Computed values

formula  system  functional  R_Ti–Si [Å]  center-to-ligand d_min(Ti–Cl) [Å]  maximum centre-to-ligand Ti–Cl distance [Å]  minimum Cl-Ti-Cl angle [degrees]  largest Cl–Ti–Cl bond angle [degrees]  smallest chlorine–titanium–silicon angle [degrees]
gaseous Ti(SiH3)Cl3⁻  doublet, anion of: trichloro(silyl)titanium  ωB97X-D3(BJ)  2.574  2.265  2.287  108  119  100